When a cadmium atom occupying a magnesium lattice site (Cd_{Mg}) in ordered Mg0.5Zn0.5O (space group #26) (atomically ordered alloy) is calculated with r2SCAN, the Bader charge of the Cd atom (defect charge 0) is 1.19 e.
When a cadmium atom occupying a hafnium lattice site (Cd_{Hf}) in HfSiO4 (space group #141) is calculated with r2SCAN, the Bader charge of the Cd atom (defect charge 0) is 1.44 e and the Bader charge of the Cd atom (defect charge -2) is 1.45 e.